First-principles data

Crystal & Symmetry & System & Method & Result \\
\hline
YScTl$_2$Se$_4$ & P2/m & - & PBE0 & calculated direct band gap 2.271 eV \\
InB$_6$N$_4$As$_3$ & Imm2 & (010) plane strained biaxially by -2.4%, remaining dimensions unchanged & MS1 & calculated band gap 0.0 eV \\
PNO & I212121 & - & DFT (LDA) & hole eff. mass (directional harmonic avg.) 1.970 m_0; arithmetic mean of the Voigt and Reuss shear moduli 54.21 GPa; polycrystalline Young's modulus (Hill) 121.2 GPa; Poisson's ratio (Voigt–Reuss–Hill average) 0.118; longitudinal wave speed c$_L$ in a polycrystal 6.684 km s⁻¹ \\
ScHfSn & P4/nmm & - & DFT (PBEsol) & volume 23 Å³ per atom \\